DFT results

[ωB97M-V/SMD//B3LYP-D4] transition state in the aqueous cleavage of the Si-N bond of Si(CH3)3-NHSiH3 (a cluster model of SiCN) by H3PO4 with H3O⁺, 3 further explicit waters, etchant at 1 mol/L, its parts already together, direct path with no adduct; at this point: Si-O forms, Si-N breaks and H transfer: Si–N(leaving group) Wiberg bond index = 0.17, IAO charge on the central Si atom = 1.50 e, IAO atomic charge on the departing N atom = -0.98 e, Wiberg bond order (WBO) of the forming silicon–oxygen bond = 0.48